Computed values

Task: estimate the DFT (r2SCAN) result for RuNiSi2 [P21, no. 4] (uniaxial [001] strain of -2%).
Answer: calculated band gap 0.00 eV

Task: estimate the DFT-PBE result for ordered HfS1.25Se0.75 [Cm, no. 8].
Answer: ΔH_f -1.60 eV/atom